DFT results

* α-cristobalite SiO2(101) with 4.9 single silanols per nm², band of the Si-O stretch of OH bonded to Si (mixed with the motion of the slab's own bonds; bend of OH bonded to Si; the higher in wavenumber of 2 such; 6 modes per cell) at the reacting site before the step O-MoOCl3* + NH3 → O-MoOCl2(NH2)* + HCl (earlier: MoOCl4 binds at O-H and loses Cl as HCl), 1.6 nm² cell: r2SCAN+rVV10 (remark: such values missed their lab check in r2SCAN+rVV10) harmonic wavenumber of the band's lowest mode 938 cm-1, harmonic wavenumber of the band's highest mode 989 cm-1, harmonic wavenumber (as seen by a field normal to the surface) 978 cm-1, harmonic wavenumber (as seen by a field parallel to the surface) 964 cm-1
* bare Ru(0001) surface, band of the skeletal bend at C bonded to O and Ru (mixed with the skeletal bend at Ru bonded to C and 9 Ru; 4 modes per cell) at the reacting site after the step W(CO)5* → W(CO)4* + CO* (earlier: W(CO)6 dissociates at its bond to CO), slab model with a cell area of 1.0 nm²: r2SCAN+rVV10 (remark: such values missed their lab check in r2SCAN+rVV10; the product may have lower forms) harmonic wavenumber of the band's lowest mode 421 cm-1, harmonic wavenumber of the band's highest mode 446 cm-1
* amorphous InGaZnO4 with 6.9 OH per nm², band of the umbrella of CH3 bonded to C (mixed with the wag of CH2 bonded to C and O; 3 modes per cell) at the reacting site after the step O-H* + Si(OEt)4 → O-Si(OEt)3* + EtOH, 1.2 nm² cell: r2SCAN+rVV10 (remark: such values missed their lab check in r2SCAN+rVV10; one small patch, and a learned potential made the glass; the product may have lower forms) harmonic wavenumber of the band's lowest mode 1377 cm-1, harmonic wavenumber of the band's highest mode 1400 cm-1
* β-Si<sub>3</sub>N<sub>4</sub>(0001) surface terminated with 6.0 NH<sub>2</sub> and 6.0 NH per nm², band of the Si-N stretch of NH2 bonded to Si (mixed with the antisymmetric Si-N stretch of NH bonded to two Si; 3 modes per cell) at the reacting site after the step N-H* + N-Hf(NH2)3* → (N)2Hf(NH2)2* + NH3 (earlier: HfCl4 binds at N-H and loses Cl as HCl, then NH3 replaces the grafted group's Cl with NH2, releasing HCl (three times)), slab model with a cell area of 1.5 nm²: r2SCAN+rVV10 (remark: such values missed their lab check in r2SCAN+rVV10; the product may have lower forms; less sure, as it couples to atoms that were held) harmonic wavenumber of the band's lowest mode 849 cm-1, harmonic wavenumber of the band's highest mode 866 cm-1, harmonic wavenumber (as seen by a field normal to the surface) 852 cm-1, harmonic wavenumber (as seen by a field parallel to the surface) 857 cm-1